First-principles data

[rev-vdW-DF2] SiI3 adsorbed on Si-terminated C49-TiSi2(021) (axes a < c < b) (remark: this method missed its lab check; the surface itself rearranges; an adsorbate has partly split; some starts fell apart, so it may be short-lived): formation energy relative to HI(g), SiH4(g) and H2(g) = -3.37 eV
[LAK on r2SCAN geometries] amorphous indium gallium zinc oxide with an atomic ratio of In:Ga:Zn = 1:1:4, Zn atom (bonded to 4 O at 1.91 to 2.06 Å), defect-free quenched configuration #2 (remark: such values missed their lab check; a learned potential made the glass): zinc-67 quadrupolar coupling C_Q = 23.4 MHz
[transition-state theory on r2SCAN+rVV10] amorphous HfO2 with 6.7 OH per nm², reaction O-H* + Hf(MeCp)2Me(OMe) → O-Hf(MeCp)2Me* + MeOH (Hf(MeCp)2Me(OMe) = methoxo(methyl)bis(methylcyclopentadienyl)hafnium) at a full inhibitor layer of trimethoxy(propyl)silane (bound by Si(nPr)(OMe)3 + H* → SiC5H13O2* + CH4O; 2.5 per nm²), 1.19 nm² cell, gas at 10 Pa (remark: not checked against measurements; a structure isn't fully relaxed; from a constrained structure, not a true saddle; one patch of a glass that a learned potential made; with estimated vibrations): lg(A/s⁻¹) for the forward reaction of the adsorbed reactant, T = 250 °C = 10.8, log10[k(250 °C)/s⁻¹] for the adsorbed precursor state reacting = -33.8
[r2SCAN+rVV10] a 3-layer stack of WS2 in AbA BcB CbC stacking, sites lettered from the bottom, anions in capitals (remark: not checked against measurements): calculated bandgap energy = 1.4 eV